Computed values

| Crystal | Case | Method | Remark | Result |
|---|---|---|---|---|
| initially bare tetragonal SrTiO3(001), SrO-ended, after adsorbing 5.0 HBr per nm² | reaction HBr(g) → HBr(surface, split or whole), 1.21 nm² cell | r2SCAN+rVV10 | not checked against measurements; a rebuilt layer, which a real surface needn't reach | integral reaction energy at this coverage, averaged from zero coverage -2.28 eV; incremental reaction energy, averaged from 2.5 per nm² up to this coverage -1.98 eV |
| Cl-terminated Ge(100)-(2×1) (one Cl on each dimer atom) after adsorption of 12.5 O per nm² | reaction 1/2 O2(g) → O(surface), 1.28 nm² cell | r2SCAN+rVV10 | this method missed its lab check on metals; a rebuilt layer, which a real surface needn't reach | integral reaction energy at this coverage, averaged from zero coverage -2.56 eV; incremental reaction energy, averaged from 6.2 per nm² up to this coverage -2.60 eV |
| Cl-covered GaN(10-10) at a coverage of 8.1 Cl atoms/nm², starting from the clean surface | reaction 1/2 Cl2(g) → Cl(surface), 0.99 nm² cell | rev-vdW-DF2//r2SCAN+rVV10 | not checked against measurements; a rebuilt layer, which a real surface needn't reach | integral reaction energy at this coverage, averaged from zero coverage -1.49 eV; incremental reaction energy, averaged from 6.1 per nm² up to this coverage -1.52 eV |
| OH-covered m-ZrO2(001) with 7.5 nm⁻² bridge-bonded OH, after one-for-one F-for-OH exchange of 0.9 OH nm⁻² | reaction OH(surface) + HF(g) → F(surface) + H2O(g), 1.07 nm² cell | HSE06//r2SCAN+rVV10 | not checked against measurements | integral reaction energy at this coverage, averaged from zero coverage -0.51 eV |
| clean CoSi2(111) (Si-Co-Si trilayer at the surface) after uptake of 8.2 Br/nm² | reaction HBr(g) → Br(surface) + 1/2 H2(g), 1.10 nm² cell | rev-vdW-DF2//r2SCAN+rVV10 | not checked against measurements | integral reaction energy at this coverage, averaged from zero coverage -1.24 eV |
| fluorinated anatase TiO2(101) with 5.2 terminal and 5.2 bridging F per nm², after replacement of 5.2 O per nm² by 2 F each | reaction O(surface) + 2 HF(g) → 2 F(surface) + H2O(g), 1.16 nm² cell | RPBE//r2SCAN+rVV10 | not checked against measurements; a rebuilt layer, which a real surface needn't reach | integral reaction energy at this coverage, averaged from zero coverage -0.96 eV; incremental reaction energy, averaged from 3.4 per nm² up to this coverage -1.38 eV |
| bare Ag(100) following fluorine adsorption, 3.0 × 10¹⁴ cm⁻² F added | reaction F(g) → F(surface), 1.33 nm² cell | RPBE//r2SCAN+rVV10 | r2SCAN+rVV10 missed its lab check | integral reaction energy at this coverage, averaged from zero coverage -3.31 eV |
| bare Cu(100) following fluorine adsorption, 23.7 × 10¹⁴ cm⁻² F added | reaction 1/2 F2(g) → F(surface), 1.01 nm² cell | rev-vdW-DF2//r2SCAN+rVV10 | r2SCAN+rVV10 missed its lab check; a rebuilt layer, which a real surface needn't reach | integral reaction energy at this coverage, averaged from zero coverage -2.51 eV; incremental reaction energy, averaged from 15.8 per nm² up to this coverage -2.29 eV |
| AlN(0001) (0.75 ML NH2 and 0.25 ML NH3 filling the Al top sites) + 4.0 HCl adsorbed per nm² | reaction HCl(g) → HCl(surface, split or whole), 1.00 nm² cell | RPBE//r2SCAN+rVV10 | not checked against measurements; the polar slab has an unscreened field | integral reaction energy at this coverage, averaged from zero coverage -0.93 eV; incremental reaction energy, averaged from 2.0 per nm² up to this coverage -0.66 eV |
| initially pristine α-Al2O3(1-102) after substitution of 2 Cl for each of 6.6 O atoms per nm² | reaction O(surface) + Cl2(g) → 2 Cl(surface) + 1/2 O2(g), 1.22 nm² cell | RPBE//r2SCAN+rVV10 | not checked against measurements; a rebuilt layer, which a real surface needn't reach | integral reaction energy at this coverage, averaged from zero coverage 0.31 eV |
| bare Au(100) following fluorine adsorption, 17.8 × 10¹⁴ cm⁻² F added | reaction HF(g) → F(surface) + 1/2 H2(g), 1.34 nm² cell | rev-vdW-DF2//r2SCAN+rVV10 | r2SCAN+rVV10 missed its lab check; a rebuilt layer, which a real surface needn't reach | integral reaction energy at this coverage, averaged from zero coverage 1.08 eV |
| N-covered Si(100) at 10.2 N atoms/nm², starting from the clean p(2×2) buckled-dimer surface | reaction 1/2 N2(g) → N(surface), 1.18 nm² cell | r2SCAN+rVV10 | this method missed its lab check on metals; a rebuilt layer, which a real surface needn't reach | integral reaction energy at this coverage, averaged from zero coverage -1.56 eV; incremental reaction energy, averaged from 6.8 per nm² up to this coverage -1.88 eV |